amorphous Ga-Zn oxide (Ga:Zn = 5:1), O atom (bonded to 3 Ga; 3.20 Å from the defect) at an O vacancy with one H 2.4 Å away (charge -1; as H on metal; the missing O was bonded to 2 Ga and 1 Zn; the metals nearest to the vacant site are Ga at 1.5 Å, Zn at 1.7 Å, Ga at 2.1 Å, Ga at 2.6 Å and Ga at 2.9 Å) by DFT (r2SCAN) (remark: not checked against measurements; a learned potential made the glass; metals trap two of the electrons; without the cell's charged background, about 0.2 eV higher per unit of positive charge; with the core hole its sign may differ) => initial-state O 1s binding-energy shift (relative to its element's mean in the defect-free film) 0.12 eV, initial-state O 1s binding-energy shift (relative to the same atom without the defect) -0.01 eV
amorphous In-Ga oxide (In:Ga = 1:5), O atom (bonded to 1 In and 2 Ga; 3.10 Å from the defect) at interstitial H (charge -1; as a hydroxyl; nearest metals Ga at 2.2 Å, Ga at 2.4 Å, In at 2.7 Å, In at 3.0 Å and Ga at 3.2 Å) by DFT (r2SCAN) (remark: not checked against measurements; a learned potential made the glass; metals trap two of the electrons, and in HSE06 such forms are almost never as stable as charge +1; includes a lasting rearrangement of the glass; without the cell's charged background, about 0.2 eV higher per unit of positive charge; with the core hole its sign may differ) => initial-state O 1s binding-energy shift (relative to its element's mean in the defect-free film) 0.71 eV, initial-state O 1s binding-energy shift (relative to the same atom without the defect) 0.16 eV